InY2 (P63/mmc) by HSE06 hybrid DFT => minimum optical phonon frequency ω_min at the Γ point (imaginary modes negative) 66.54 cm^-1
InAgAuPd (I-4m2), -3.6% biaxial strain parallel to (100), zero out-of-plane strain by DFT (PBEsol) => minimum optical phonon frequency ω_min at the Γ point (imaginary modes negative) 115.1 cm^-1
AlIn2AsSb2 (P3m1), (0001)-plane biaxial strain: +1% by PET-OMat-S (machine-learned potential) => minimum optical phonon frequency ω_min at the Γ point (imaginary modes negative) 23.14 cm^-1
SrGeSb2O8 (C2/m) by CAM-B3LYP => minimum optical phonon frequency ω_min at the Γ point (imaginary modes negative) -42.67 cm^-1
La2SrS2F4 (I4/mmm) by r2SCAN meta-GGA => minimum optical phonon frequency ω_min at the Γ point (imaginary modes negative) 73.18 cm^-1
In5CuY (P4/mmm) by HSE06 hybrid DFT => minimum optical phonon frequency ω_min at the Γ point (imaginary modes negative) 63.92 cm^-1
AlGaPd (F-43m) by r2SCAN meta-GGA => minimum optical phonon frequency ω_min at the Γ point (imaginary modes negative) 177.3 cm^-1, electronic MFP λe (T = 300 K) 9.823 nm
NbTiO4 (I-4m2), uniaxially strained by +2% along [001] by DFT (PBEsol) => minimum optical phonon frequency ω_min at the Γ point (imaginary modes negative) 120.2 cm^-1
Cr2TaN (Cmmm) by SevenNet-l3i5 (machine-learned potential) (remark: doubtful: it relaxed to a cell whose proportions differ from the given one's by over 8%) => minimum optical phonon frequency ω_min at the Γ point (imaginary modes negative) -68.49 cm^-1
ordered MoS0.5Se0.5Te (R3m) by rVV10 => minimum optical phonon frequency ω_min at the Γ point (imaginary modes negative) 25.54 cm^-1
ferroelectric LiTaO3 (R3c), at 15 GPa by DFT (PBEsol) => minimum optical phonon frequency ω_min at the Γ point (imaginary modes negative) 152.9 cm^-1, average lattice thermal conductivity at 300 K 10.58 W/m·K, c-axis lattice thermal conductivity at 300 K 12.95 W/m·K, mean κ_lat of the monoisotopic crystal at T = 300 K 10.60 W/m·K; vs expt.: LiTaO3 (R3c) at ambient pressure: thermal conductivity = 4.4 W/(m K) (298 K)
ordered Mg0.5Zn1.5LaAl2 (P-4m2) by HSE06 hybrid DFT => minimum optical phonon frequency ω_min at the Γ point (imaginary modes negative) 77.27 cm^-1